Computed values

ScPdP (P-62m, #189) by vdW-DF2 → atomic volume 17 Å³/atom
MnFe2Ge3 (Cmmm) by HSE (remark: doubtful) → atomic volume 16 Å³/atom
W2SeSO8 (Cm) by GGA-PBEsol → atomic volume 13 Å³/atom
NdInOSe2 (P4/nmm, #129), at 1.5 GPa by r²SCAN → atomic volume 22 Å³/atom
Al2BAs3 (P3m1), -1% uniaxial strain along [0001] by PET-OMAD-S (machine-learned potential) → atomic volume 20 Å³/atom
WRuIr2 (Ama2, #40) by r²SCAN → atomic volume 14 Å³/atom
NaMgAt3 (P6_3/mmc, #194), at 3 GPa by GGA-PBEsol → atomic volume 35 Å³/atom
MgZnO2 (P4/nmm, #129), 2 + 2 superlattice by PET-OMat-S (machine-learned potential) → atomic volume 10 Å³/atom